First-principles data

Calculations on the (100) surface of AgInGa4Te8 [C2] (ending in Te (out of GaTe2) over GaTe (out of GaTe2) and Te) with r²SCAN+rVV10 yield a tensile surface stress averaged over directions of 0.4 N/m.

With hybrid DFT (HSE06), we obtain for a defect pair of substitutional Cl on the S site and substitutional W on the Mo site in 2H-molybdenum disulphide a net spin moment (charge +1) of 0 μB and a net spin moment (charge 0) of 1 μB.

With r²SCAN with HSE06 band edges, we obtain for an O-site vacancy in tetragonal LaYZn2As2O2 [P4mm] (in the growth that favours it most) (remark: further charges may be stable) a formation energy with Fermi level at valence band top (charge +2) of 0.33 eV, a formation energy with Fermi level at valence band top (charge +1) of 0.79 eV and a formation energy with Fermi level at valence band top (charge 0) of 2.09 eV.

Calculations on tetragonal yttrium platinum phosphide (YPt3P) [P4mm] with DFT (r2SCAN) yield an energy of formation of -1.1 eV per atom.

With hybrid DFT (HSE06), we obtain for a defect pair of substitutional Mg on the Ga site and Li in an interstitial position in wurtzite gallium(III) nitride [P63mc] (remark: shallow levels aren't counted) an only stable charge of 0 e.

Calculations on the (1 1 0) surface plane of tetragonal Sc-Mg-Ga compound ScMgGa2 [P4/mmm] (terminated by half a layer of Ga, with ScMg beneath) with DFT (r2SCAN) yield a surface energy of 1.3 J/m².

Calculations on the (1 0 0) surface plane of monoclinic yttrium molybdenum carbide (Y2Mo2C3) [C2/m] (terminated by half a layer of C, with Y beneath) with DFT (r2SCAN) yield a work function of 4.3 eV.

Calculations on a defect pair of substitutional S on the O site and substitutional Si on the Ga site in beta-gallium(III) oxide [C2/m] with DFT (r2SCAN) yield a binding energy (positive if they attract) (S_O(+2) + Si_Ga(+1) → S_O–Si_Ga(+3)) of -1.23 eV and a binding energy (positive if they attract) (S_O(0) + Si_Ga(+1) → S_O–Si_Ga(+1)) of -0.48 eV.